Compound  Symmetry  System  Functional  Remark  Result
Ta2CuAl  I4/mmm  -  DFT-PBEsol  -  atomic volume 15.4 Å^3/atom
Pt3PdSi2  C222  -  DFT-PBEsol  -  bulk modulus 218 GPa
FeMo3Al2  P3m1  -  MACE-MPA-0 (machine-learned potential)  not the ground state  enthalpy of formation -0.10 eV per atom
rock-salt hafnium mononitride  -  +2% (111) biaxial strain  DFT-HSE06  -  density of electronic states g(E) within roughly 0.2 eV on either side of the Fermi level 0.258 states/eV per atom; mean Fermi velocity ⟨vF⟩ 12.43 10⁵ m/s; total energy per atom referenced to zero strain 13.45 meV/atom; direction-averaged in-plane stress σip (positive for tension) 9.497 GPa
RbAgC2  P4/mmm  -  PBE0  -  lowest Γ-point phonon frequency excluding acoustic modes (imaginary reported as negative) 44.60 1/cm
Ta2PtPd  Amm2  on the lattice of Zr2PtPd  r²SCAN+SOC  -  calculated energy gap 0.00 eV
Zr2CuZn  P4/mmm  -  DFT-r2SCAN  -  atomic volume 17.8 Å^3/atom
Sn2TiSiO6  R3  -  vdW-DF-cx  -  average electron effective mass 1.67 mₑ
CsCu2F3  Immm  -  GW (G0W0 from r²SCAN)  -  calculated energy gap 1.99 eV
Ir7In  Fm-3m  -  PET-MAD-S 1.6 (machine-learned potential)  -  atomic volume 14.7 Å^3/atom
Li2GeMoN4  I-4  -  MACE-MPA-0 (machine-learned potential)  without LO-TO splitting  ω_max(Γ) 798 1/cm
ordered AlP0.625Sb0.375  Pm  +0.75% (010) biaxial strain  B1WC  -  calculated direct gap Eg,dir 1.227 eV
strontium orthogermanate  Ama2  -  DFT-r2SCAN  -  calculated direct gap Eg,dir 3.969 eV
CdPbAs2  I-42d  -  mBJ  -  calculated energy gap 0.00 eV
Cu2ZnGeTe2Se2  P1  -  DFT-r2SCAN  without LO-TO splitting  ω_max(Γ) 238 1/cm
ordered InAl0.5Ga0.5BSb3  P1  -  DFT-r2SCAN  -  D_calc 5.571 g cm⁻³; average nearest-neighbour interatomic distance 2.452 Å; a-axis lattice constant 7.324 Å; unit-cell parameter b 7.327 Å; cell parameter along the c axis 7.378 Å; average Sb-site bond length (first coordination sphere) 2.488 Å